First-principles data

Formula  Case  Functional  C-F distance (center to ligand) [Å]  C-Cl distance [Å]  C-Br distance [Å]  Br-C-Cl angle [degrees]  Br-C-F angle [degrees]  Smallest Cl-C-F angle [degrees]
gaseous CF2ClBr  name: bromochlorodifluoromethane  ωB97X-D3(BJ)  1.334  1.754  1.926  111  109  109